Computed values

An ordered monolayer of the carboxylic acid C13H10O2 (R-COOH → RCOO* + H*, R = biphenyl-4-yl, H* on a surface anion) on bare α-Al2O3(0001) (3.41 molecules per nm², 2 per cell) was studied in rev-vdW-DF2, where its mean number of adsorbate–substrate bonds equals 1.5 per molecule and its mean bonding distance between oxygen in the molecule and aluminum in the surface equals 1.84 angstrom.
Antisite silicon on the carbon sublattice adjacent to a missing carbon atom in 4H-SiC (4H, q = +2, C site (4 × Si at 1.89 Å)) was studied in r2SCAN (remark: leaves out electrons in basins with no nucleus), where its C Bader charge (one atom, 2.8 Å from the defect center) equals -2.73 e, its Si Bader charge (one atom, 3.2 Å from the defect center) equals 2.11 e, its mean Bader charge on 2 C atoms at 3.4 Å from the defect centre equals -2.71 e, its Si Bader charge (one atom, 3.5 Å from the defect center) equals 2.44 e, its mean Bader charge on 2 C atoms at 4.0 Å from the defect centre equals -2.71 e and its C Bader charge (one atom, 4.5 Å from the defect center) equals -2.69 e.
sphalerite-type GaN with Hf occupying 12.5% of the cation sublattice and compensating vacancies occupying 4.17% of it (σ = 0, single SQS configuration, Ga<sub>40</sub>Hf<sub>6</sub>N<sub>48</sub>) was studied in r²SCAN+rVV10, where its Q<sub>Bader</sub>(Hf), mean equals 2.38 e, its Q<sub>Bader</sub>(Ga), mean equals 1.64 e and its Q<sub>Bader</sub>(N), mean equals -1.66 e.
Within detailed balance with unit sticking on RPBE//rev-vdW-DF2, HCN adsorbed on Hf/N-terminated HfN(100) (remark: the same calculation in rev-vdW-DF2 missed its lab check on binding energies; the program warned about an electronic state) is found to have a common logarithm of the desorption rate coefficient k<sub>des</sub> in s⁻¹ at 200 °C of 3.5, a common logarithm of the desorption rate coefficient k<sub>des</sub> in s⁻¹ at 300 °C of 5.7 and a common logarithm of the desorption rate coefficient k<sub>des</sub> in s⁻¹ at 400 °C of 7.3.
An In atom (neighbours O at 2.07, 2.10, 2.14 and 2.14 Å; nearest metal Zn at 3.01 Å; 2.26 Å from the defect) at an O vacancy (charge +1; the missing O was bonded to 3 In and 1 Zn; nearest metals Zn at 1.8 Å, In at 2.3 Å, In at 2.5 Å, In at 2.8 Å and In at 2.9 Å) in amorphous multicomponent oxide with In, Ga and Zn cations in a mole ratio of 5:1:6 was studied in r2SCAN (remark: a learned potential made the glass; it may ionize in a larger cell; this form is never the stable one in HSE06), where its spin-up minus spin-down s-electron count in the atomic PAW sphere equals 0.038 electrons, its p-orbital spin population in the atom's PAW sphere equals 0.033 electrons and its atomic d spin population ρ<sub>d</sub> within the PAW radius equals 0.012 electrons.
silicon impurity at the CSL Σ3 (111)[1-10] symmetric tilt boundary in face-centred cubic aluminum (1 solute atom per 0.83 nm²) was studied in RPBE (remark: only its sign in r2SCAN was checked against measurements), where its Rice-Wang strengthening energy per solute atom (positive = strengthening, negative = embrittling), solute in its most stable site on either fracture surface equals -0.07 eV.
Within PBEsol, diffusion of the Al vacancy along the (211) twin boundary in θ-CuAl2 (remark: not checked against measurements) is found to have a barrier height for diffusive migration along [01-1] of 0.70 eV, a migration energy in the plane, orthogonal to [01-1] of 0.70 eV, a lowest-direction migration energy relative to bulk of 0.18 eV and a migration barrier in the easiest direction minus the bulk's, plus the segregation energy of -0.46 eV.
interstitial H in amorphous In-Ga-Zn oxide (In:Ga:Zn = 10:1:1) was studied in HISS (remark: a learned potential made the glass; not checked against measurements; some of its traps are shallow in r2SCAN, and may ionise in a larger cell), where its standard deviation of the ε(+1/-1) transition level across defect sites equals 0.28 eV and its standard deviation among sites of the charge-state transition level (+1/-1), after any energetically downhill hop in either charge state equals 0.24 eV.
a 2-atom Ni cluster on monolayer h-BN (unreacted with the surface) was studied in rev-vdW-DF2 (remark: the same calculation in r2SCAN+rVV10 missed its lab check), where its energy of the heaped or upright form less the flat-lying form equals -0.15 eV.
Within transition-state theory on RPBE//r²SCAN+rVV10, the reaction Si3H8(g) → SiH(SiH3)2* + H* (dissociative adsorption; SiH(SiH3)2 goes to the Ge atom and H to the Si atom) at the two atoms of one dimer (bare Si and bare Ge) on clean Si(001)-2×1 (2.36 nm² cell) (remark: r2SCAN+rVV10 missed its lab check on barriers) is found to have a lg(r/s⁻¹) per free surface site, gas → TS, 1 Torr, 400 °C of -3.9, a lg(r/s⁻¹) per free surface site, gas → TS, 1 Torr, 600 °C of -3.0, a lg(r/s⁻¹) per free surface site, gas → TS, 1 Torr, 800 °C of -2.4 and a lg(r/s⁻¹) per free surface site, gas → TS, 1 Torr, 1000 °C of -2.0.
a vacant N site at the (21-30)-oriented 180° domain wall in w-AlN (IDB* kinked at intervals of 2½ cells, wall step carried by those kinks, +4% equibiaxial strain normal to P, charge +1, areal defect density on the wall of 1 per 83 Å²) was studied in r²SCAN on r²SCAN+rVV10 geometries (remark: not checked against measurements; uncorrected for its images' field, which can attract the wall), where its domain-wall step barrier through the defect, easier direction equals 0.430 eV, its E<sub>a</sub> for the wall step through the defect, harder direction equals 0.433 eV, its E<sub>a</sub> for domain-wall motion past the defect (overall, easy direction) equals 0.835 eV and its largest overall uphill energy for the domain wall to get past the defect, harder of the two directions equals 0.859 eV.
Within r²SCAN+rVV10, Al(NMe2)3 adsorbed on α-cristobalite SiO2(101) with 2.4 OSiMe3 and 2.4 OH per nm² (coverage 0.61 per nm², intact) (remark: distant slab atoms move, so it may depend on the cell's size; one of several forms of this termination) is found to have an O-H(surf)···N hydrogen bond length (shortest, H···N) of 1.74 angstrom, a largest Al-N bond length change, adsorbed minus free molecule of 0.034 angstrom, a largest C-N bond length change, adsorbed minus free molecule of 0.015 angstrom and a largest C-H bond length change, adsorbed minus free molecule of -0.010 angstrom.
Within rev-vdW-DF2, *AlCl3I → *AlCl3 + *I on Al3Ta(110) (Al-terminated) (remark: this method puts whole depositions too far uphill) is found to have a ΔE<sub>r</sub> (each adsorbed species calculated separately) of -0.97 eV.
Within r²SCAN+rVV10, a surface O atom (bonded to 3 Zr, and to Zr of the adsorbate; 0.9 Å below the adsorbate-free surface's top heavy atom) beside the adsorbed product of the step O-H* + Zr(NMe2)4 → O-Zr(NMe2)3* + HNMe2 on (-111)-oriented monoclinic ZrO<sub>2</sub> after surface hydroxylation (4.5 × 10¹⁴ OH/cm² in bridging sites) (0.75 nm⁻² coverage) (remark: the product may have lower forms) is found to have a shortest O–Zr bond length of 2.20 angstrom, a longest O–Zr bond length of 2.34 angstrom and an interatomic distance of the O-Zr bond (substrate to adsorbate) of 2.20 angstrom.
Within PW6B95-D3(BJ)//ωB97X-D3(BJ), the gas-phase protolysis Mo(CH2CHCH2)Cp(CO)2 + N2H4 → Mo(CH2CHCH2)(NH2NH)(CO)2 + CpH (remark: the same calculation in ωB97M-V missed its lab check on transition metals' reaction enthalpies) is found to have a molar reaction enthalpy Δ<sub>r</sub>H at T = 298 K of 142.3 kJ mol⁻¹.
Within r2SCAN, the coherent twin boundary with (111) as the twin plane in Si in No. 227 (biaxially stretched by 2% in the plane) is found to have a normal displacement across the fault (positive for expansion) of 0.024 angstrom.